DFT results

According to DFT-PBEsol, W4VRu (space group P4/mmm) has a density of states within about 0.2 eV of the Fermi energy of 0.913 states/eV per atom, an isotropic shear modulus μ (Hill approximation) of 105.5 GPa, a Young's modulus (Voigt–Reuss–Hill average) of 283.0 GPa, a second-order elastic constant C11 of 427.3 GPa, a second-order elastic constant C12 of 222.2 GPa and a second-order elastic constant C13 of 234.2 GPa.
According to WC, Ba4Cu (space group Pm-3m) has a density of states within about 0.2 eV of the Fermi energy of 1.188 states/eV per atom.
According to rev-vdW-DF2, A15 IrV3 (strained +2.25% in shear between [001] and [110]) has a density of states within about 0.2 eV of the Fermi energy of 0.671 states/eV per atom, a strain energy of 2.173 meV per atom and a stress in shear of 2.318 GPa.
According to r2SCAN+rVV10, intermetallic FeRh2In (space group #123) has a density of states within about 0.2 eV of the Fermi energy of 0.567 states/eV per atom, a mean Fermi speed of 3.419 10⁵ m/s, a DOS spin polarization near EF of -43.13 % and a largest atomic spin magnetic moment of 3.473 μB.